Computed values

[DFT-r2SCAN] CrMoN2 (P-3m1) (remark: doubtful): DOS near EF (about ±0.4 eV) = 0.395 states/eV per atom, degree of spin polarisation around EF = 17.22 %, highest spin moment of any atom = 2.252 μ_B
[DFT-r2SCAN] ordered Ge₀.₇₅Si₁.₂₅C (Pm), under biaxial strain of +1.6% in the (100) plane: DOS near EF (about ±0.4 eV) = 0.152 states/eV per atom, mean in-plane stress σ∥ (positive = tensile) = 3.127 GPa
[GFN1-xTB (tight binding)] Chevrel-phase Mo₆InSe₈ (R3̄), under biaxial strain of +1% in the (0001) plane: DOS near EF (about ±0.4 eV) = 0.775 states/eV per atom, strain energy Es = 2.224 meV atom⁻¹, mean in-plane stress σ∥ (positive = tensile) = 1.287 GPa
[DFT-PBEsol] tungsten trisulfide (P6/mmm) (remark: doubtful): DOS near EF (about ±0.4 eV) = 0.541 states/eV per atom